Calculated properties

Within MACE-MPA-0+D3(BJ) (machine-learned potential), Ru substituting for In in zinc-blende InSb [F-43m] (1 in 16) is found to have an energy of substitution of 1.28 eV.
Pt substituting for Ni in CeNi2 [Fd-3m] (1 in 16) was studied in HSE06, where its electronic density of states near the Fermi level (within about 0.4 eV) equals 0.956 states/eV per atom.